Within full matrix elements in PBEsol, on HSE06's bands, SbSe2 (C2/m) (remark: not converged) is found to have a hole mobility calculated with full matrix elements of 170 cm²/Vs. chalcopyrite MgSnP2 was studied in full matrix elements in PBEsol, on HSE06's bands, where its hole mobility calculated with full matrix elements equals 130 cm²/Vs. Within full matrix elements in PBEsol, on HSE06's bands, BaSn3S4 (Pm) is found to have a hole mobility calculated with full matrix elements of 43 cm²/Vs. chalcopyrite copper aluminum diselenide (#122) (carriers: holes) was studied in full matrix elements in PBEsol, on HSE06's bands, where its hole mobility calculated with full matrix elements equals 110 cm²/Vs. NaCl-type strontium oxide was studied in full matrix elements in PBEsol, on HSE06's bands, where its hole mobility calculated with full matrix elements equals 8 cm²/Vs. Within full matrix elements in PBEsol, on HSE06's bands, NaCl-type barium polonide is found to have a hole mobility calculated with full matrix elements of 71 cm²/Vs. chalcopyrite BeGeAs2 was studied in full matrix elements in PBEsol, on HSE06's bands, where its hole mobility calculated with full matrix elements equals 750 cm²/Vs. tetragonal magnesium beryllium telluride (MgBeTe2) (#122) was studied in full matrix elements in PBEsol, on HSE06's bands, where its hole mobility calculated with full matrix elements equals 110 cm²/Vs. Within full matrix elements in PBEsol, on HSE06's bands, tetragonal MgGeAs2 (magnesium germanium arsenide) (#122) is found to have a hole mobility calculated with full matrix elements of 580 cm²/Vs. monoclinic silver cadmium indium sulfide (AgCdInS3) (#8) was studied in full matrix elements in PBEsol, on HSE06's bands, where its hole mobility calculated with full matrix elements equals 30 cm²/Vs. 3R-zirconium dichloride was studied in full matrix elements in PBEsol, on HSE06's bands (remark: not converged), where its hole mobility calculated with full matrix elements equals 680 cm²/Vs.